Computed values

formula & space group & system & method & remark & equilibrium activation energy of diffusion by Ru vacancies, from its most stable site (Ru-rich) [eV] & equilibrium activation energy of diffusion by Ru vacancies, from its most stable site (Si-rich) [eV] \\
\hline
RuSi (ruthenium monosilicide) & No. 221 & Cu impurity, rich limits set by the pure elements or spontaneous vacancies, ignoring other compounds & optB86b-vdW on r²SCAN geometries & the same calculation in r2SCAN missed its lab check; this route is in doubt & 6.37 & 4.56 \\